Computed values

r2SCAN predicts that Bi on Ge's site next to P on Ge's site in diamond-cubic Ge in Fd-3m (in its lowest form at each charge) (remark: the pair may not be bound) has an isotropic principal value of the elastic dipole (positive if it expands the crystal) (charge +2, Fermi level at the valence band top) of 7.5 eV.

BEEF-vdW on rev-vdW-DF2 geometries gives an ordered monolayer of the sulfonic acid C18H38O3S (R-SO3H → RSO3* + H*, R = octadecyl, H* on a surface anion) on bare hexagonal La2O3(0001) (remark: this kind of calculation missed its lab check; at one density or more, includes a rearrangement of the surface) a packing density with the lowest energy per molecule (out of 2.99, 3.74 and 4.99) of 3.74 molecules/nm².

PBEsol gives P21/c Hf₀.₅Zr₀.₅O₂ with 6.25% of the cations replaced by Sr and 6.25% by W (stress-free, one quasi-random Hf14Zr14Sr2W2O64 cell) (remark: not checked against measurements) a shortest edge of the pseudocubic cell of 5.141 Å, a middle edge of the pseudocubic cell of 5.217 Å and a longest edge of the pseudocubic cell of 5.297 Å.

r2SCAN predicts that an In atom (neighbours O at 2.03, 2.13, 2.19 and 2.22 Å; H at 1.84 Å; nearest metal Zn at 3.12 Å; 1.84 Å from the defect) at an O vacancy holding one H (charge 0; as H on metal; the missing O was bonded to 2 In and 1 Zn; nearest metals Zn at 1.8 Å, In at 2.2 Å, In at 2.3 Å, Zn at 2.9 Å and Ga at 3.5 Å) in amorphous In-Ga-Zn oxide (In:Ga:Zn = 2:1:2) (remark: not checked against measurements; a learned potential made the glass; it may ionize in a larger cell; this method's Ga and In couplings were 30 to 70% too small in two measured radicals; the isotropic part lacks core polarization; this form is never the stable one in HSE06) has an isotropic ¹¹⁵In hyperfine coupling of 766 MHz, a principal ¹¹⁵In hyperfine value (smallest in size) of 743 MHz, a principal ¹¹⁵In hyperfine value (middle in size) of 744 MHz and a principal ¹¹⁵In hyperfine value (largest in size) of 812 MHz.